First-principles data

compound; case; method; remark; forward activation energy [eV]; barrier height for the reverse reaction [eV]; ΔE_rxn [eV]
an N vacancy near the interface of Al2SiO5 on GaN(0001); 0.8 Å into the GaN from interface 2, the N face, (000-1), of GaN against Al2SiO5, total charge +2, reaction: H in the N vacancy → the vacancy + H on a nearby anion; r2SCAN; "one path at one site in one model; may include a change elsewhere in the stack; not checked against measurements"; 2.10; 0.37; 1.74
an O vacancy near the interface of amorphous Hf0.5Zr0.5O2 on amorphous SiO2; 1.3 Å into the amorphous Hf0.5Zr0.5O2 from interface 2, total charge +1, reaction: H in the O vacancy → the vacancy + H on a nearby anion; HSE06; "one path at one site in one model; not checked against measurements"; 2.63; 0.38; 2.26
regular O atom near the interface of SiO2 on the polar faces of 4H-SiC; 2.5 Å into the amorphous SiO2 from interface 2, the C face, (000-1), of 4H-SiC against SiO2, total charge +1, reaction: H in a bond of the channel → H on the interface's O; HSE06; "one path at one site in one model; the bonds that change differ from those named; may include a change elsewhere in the stack; not checked against measurements"; 1.65; 1.86; -0.21